{"compound": "Ba1 Br3 Cu1", "space_group": "Cc", "method": "r2SCAN+rVV10", "remark": "without LO-TO splitting", "highest phonon wavenumber at q = 0 (without LO–TO splitting) [1/cm]": 236}
{"compound": "Na2 O3 Ti1", "space_group": "Imm2", "method": "DFT-HSE06", "remark": "without LO-TO splitting", "highest phonon wavenumber at q = 0 (without LO–TO splitting) [1/cm]": 825}
{"compound": "LaB2N3", "space_group": "Cmc21", "method": "DFT-r2SCAN", "remark": "without LO-TO splitting", "highest phonon wavenumber at q = 0 (without LO–TO splitting) [1/cm]": 1174}
{"compound": "Br2 O4 Zn1", "space_group": "I-42d", "method": "DFT-r2SCAN", "remark": "without LO-TO splitting", "highest phonon wavenumber at q = 0 (without LO–TO splitting) [1/cm]": 740}
{"compound": "Li1 Nd1 O6 Ti2", "space_group": "Pmc21", "method": "DFT-r2SCAN", "remark": "without LO-TO splitting", "highest phonon wavenumber at q = 0 (without LO–TO splitting) [1/cm]": 816}
{"compound": "scandium chromate (Sc2Cr3O12)", "space_group": "R-3", "method": "DFT-r2SCAN", "remark": "without LO-TO splitting", "highest phonon wavenumber at q = 0 (without LO–TO splitting) [1/cm]": 1061}
{"compound": "Na3LiTi2O6", "space_group": "P1", "method": "DFT-HSE06", "remark": "without LO-TO splitting", "highest phonon wavenumber at q = 0 (without LO–TO splitting) [1/cm]": 815}
{"compound": "Bi1 I1 O6 Th1", "space_group": "P21/c", "method": "r2SCAN+D4", "remark": "without LO-TO splitting", "highest phonon wavenumber at q = 0 (without LO–TO splitting) [1/cm]": 782}
{"compound": "Br2 O11 Te4 Zr2", "space_group": "P-1", "method": "r2SCAN+rVV10", "remark": "without LO-TO splitting", "highest phonon wavenumber at q = 0 (without LO–TO splitting) [1/cm]": 917}
{"compound": "Ag1 Dy3 Ge1 S7", "space_group": "P63", "method": "DFT-r2SCAN", "remark": "without LO-TO splitting", "highest phonon wavenumber at q = 0 (without LO–TO splitting) [1/cm]": 430}
{"compound": "Ac2 Sn1 Te5 Tl2", "space_group": "Cm", "method": "r2SCAN+rVV10", "remark": "without LO-TO splitting", "highest phonon wavenumber at q = 0 (without LO–TO splitting) [1/cm]": 124}
{"compound": "Cl2 Li5 N1", "space_group": "R-3m", "method": "DFT-r2SCAN", "remark": "without LO-TO splitting", "highest phonon wavenumber at q = 0 (without LO–TO splitting) [1/cm]": 660}
{"compound": "SrSiF6", "space_group": "R-3m", "method": "r2SCAN+rVV10", "remark": "without LO-TO splitting", "highest phonon wavenumber at q = 0 (without LO–TO splitting) [1/cm]": 732}
{"compound": "Hf1 Li1 N1 Se1", "space_group": "Pmmn", "method": "r2SCAN+rVV10", "remark": "without LO-TO splitting", "highest phonon wavenumber at q = 0 (without LO–TO splitting) [1/cm]": 672}
{"compound": "perovskite sodium magnesium fluoride", "space_group": "Pnma", "method": "r2SCAN+rVV10", "remark": "without LO-TO splitting", "highest phonon wavenumber at q = 0 (without LO–TO splitting) [1/cm]": 506}
{"compound": "In2(CN2)3", "space_group": "C2/m", "method": "DFT-r2SCAN", "remark": "without LO-TO splitting", "highest phonon wavenumber at q = 0 (without LO–TO splitting) [1/cm]": 2105}